Computed values

formula, space group, system, functional, result
AuCdSi, "Fmmm, No. 69", -, AM05, density of states within about 0.2 eV of the Fermi level 0.368 states/eV per atom
MgGeN2, "P3m1, No. 156", (0001)-plane biaxial strain: +0.5%, DFT-PBEsol, "energy relative to the unstrained cell 0.527 meV/atom; mean in-plane stress, positive in tension 1.551 GPa"